Calculated properties

| Compound | Space group | Functional | Remark | Energy of mixing from In2Sc3N5 and In2Sc3P5 in the C2/m structure [meV/atom] |
|---|---|---|---|---|
| In2Sc3P4N | Cm | HSE12s | doubtful: it includes the strain energy of another functional's geometry | 95.36 |